Computed values

compound; space group; theory; remark; ΔE_mix vs. P4/mmm Fe₂NiZnN and P4/mmm Co₂NiZnN [meV/atom]
Zn₂Ni₂CoFe₃N₂; Fmmm; DFT (PBEsol); doubtful: the cell and its end members may not have kept one structure; 6.056
ZnNiCoFeN; Pmmm; r2SCAN+rVV10; doubtful: the cell and its end members may not have kept one structure; 8.057